Computed values

a-InGaZnO4 obtained at a quenching rate of 270 K ps⁻¹, In atom (with a share of the trapped electrons; neighbours O at 2.12, 2.15, 2.30 and 2.31 Å; nearest metal Zn at 2.66 Å; 1.88 Å from the defect) at an O vacancy holding one H (charge -1; as H on metal; the missing O was bonded to 2 In, 1 Ga and 1 Zn; nearest metals In at 1.9 Å, Ga at 1.9 Å, Zn at 2.0 Å, In at 2.7 Å and Ga at 3.6 Å); r2SCAN (remark: such values missed their lab check, which had only other elements; a learned potential made the glass; it may ionize in a larger cell; metals trap two of the electrons, and in HSE06 such forms are almost never as stable as charge +1); ¹¹⁵In nuclear quadrupole coupling constant (C_Q) -363 MHz; asymmetry ηQ of the quadrupole coupling tensor 0.40